First-principles data

Formula  Case  Functional  Remark  Result
amorphous mixed oxide of indium, gallium and zinc in the atomic proportions 5:1:3  O atom (bonded to 1 In, 1 Ga and 2 Zn; 2.78 Å from the defect) at an O vacancy holding two H (charge +2; as one H on metal and a hydroxyl; the missing O was bonded to 2 In, 1 Ga and 1 Zn; nearest metals In at 2.2 Å, Zn at 2.2 Å, In at 2.3 Å, Ga at 2.3 Å and In at 3.4 Å)  HSE06 on r2SCAN geometries  such values missed their lab check; a learned potential made the glass  quadrupole coupling C_Q of ¹⁷O -2.23 MHz
a-InZnO (In:Zn = 2:1)  O atom (of a hydroxyl; neighbours In at 2.19 Å (which has 5 O), In at 2.28 Å (6 O), In at 2.32 Å (5 O); H at 0.978 Å; 0.98 Å from the defect) at interstitial H (charge -1; as a hydroxyl; nearest metals In at 2.4 Å, In at 2.7 Å, In at 2.7 Å, In at 3.3 Å and In at 3.4 Å)  HSE06 on r2SCAN geometries  such values missed their lab check; a learned potential made the glass; it may ionize in a larger cell; metals trap two of the electrons, and in HSE06 such forms are almost never as stable as charge +1  quadrupole coupling C_Q of ¹⁷O -5.48 MHz; field-gradient asymmetry η 0.58
a-InZnO (In:Zn = 1:1)  O atom (bonded to 4 In; 3.13 Å from the defect) at an O vacancy with one H 2.2 Å away (charge -1; as H on metal; the missing O was bonded to 2 In and 1 Zn; the metals nearest to the vacant site are Zn at 1.7 Å, In at 1.7 Å, In at 1.9 Å, Zn at 3.1 Å and Zn at 3.5 Å)  LAK on r2SCAN geometries  such values missed their lab check; a learned potential made the glass; it may ionize in a larger cell; metals trap two of the electrons, and in HSE06 such forms are almost never as stable as charge +1  quadrupole coupling C_Q of ¹⁷O -0.68 MHz
amorphous mixed oxide of indium, gallium and zinc in the atomic proportions 3:2:1  O atom (bonded to 1 In and 2 Zn; 3.22 Å from the defect) at interstitial H (charge -1; as H on metal; nearest metals Ga at 1.7 Å, Zn at 1.7 Å, Ga at 2.4 Å, In at 2.9 Å and In at 2.9 Å)  HSE06 on r2SCAN geometries  such values missed their lab check; a learned potential made the glass; usually not the lowest form at this charge  quadrupole coupling C_Q of ¹⁷O 5.69 MHz
a-InZnO (In:Zn = 1:5)  O atom (bonded to 4 Zn; 2.66 Å from the defect) at interstitial H (charge +1; as a hydroxyl; nearest metals Zn at 2.4 Å, Zn at 2.4 Å, Zn at 2.5 Å, In at 2.7 Å and Zn at 2.7 Å)  DFT (r2SCAN)  such values missed their lab check; a learned potential made the glass  quadrupole coupling C_Q of ¹⁷O 2.56 MHz; field-gradient asymmetry η 0.11
a-GaZnO (Ga:Zn = 1:1)  O atom (bonded to 1 Ga and 3 Zn; to 1 Ga and 2 Zn without the defect; 2.97 Å from the defect) at interstitial H (charge -1; as H on metal; nearest metals Zn at 1.6 Å, Zn at 1.8 Å, Ga at 3.1 Å, Ga at 3.2 Å and Zn at 3.3 Å)  DFT (r2SCAN)  such values missed their lab check; a learned potential made the glass; usually not the lowest form at this charge  quadrupole coupling C_Q of ¹⁷O 3.41 MHz; field-gradient asymmetry η 0.46
amorphous In-Zn oxide (In:Zn = 1:2)  O atom (bonded to 1 In and 3 Zn; 2.83 Å from the defect) at an O vacancy holding one H (charge -1; as H on metal; the missing O was bonded to 3 In and 1 Zn; nearest metals In at 2.2 Å, In at 2.2 Å, Zn at 2.3 Å, In at 2.3 Å and In at 3.1 Å)  LAK on r2SCAN geometries  such values missed their lab check; a learned potential made the glass; it may ionize in a larger cell; metals trap two of the electrons, and in HSE06 such forms are almost never as stable as charge +1  quadrupole coupling C_Q of ¹⁷O 1.15 MHz
amorphous InGaZnO4 (cooled at 3 K/ps)  O atom (bonded to 2 In, 1 Ga and 1 Zn; to 2 In and 1 Ga without the defect; 2.63 Å from the defect) at an O vacancy holding two H (charge 0; as two H on metals; the missing O was bonded to 2 In and 2 Zn; nearest metals In at 2.0 Å, Zn at 2.0 Å, Zn at 2.2 Å, In at 2.7 Å and Ga at 3.3 Å)  LAK on r2SCAN geometries  such values missed their lab check; a learned potential made the glass  quadrupole coupling C_Q of ¹⁷O 3.44 MHz